First-principles data

| Compound | Symmetry | System | Method | Remark | Highest zone-center phonon [cm⁻¹] |
|---|---|---|---|---|---|
| ordered Cs$_{1.5}$Na$_{0.5}$Mo$_{0.5}$W$_{0.5}$O$_{4}$ | P3m1 | - | DFT-r2SCAN | without LO-TO splitting | 940 |
| AsCsKNa | P-3m1 | in the unit cell of CsKNaP | DFT-PBEsol | doubtful: it relaxed to a cell whose proportions differ from the given one's by over 8%; without LO-TO splitting | 179 |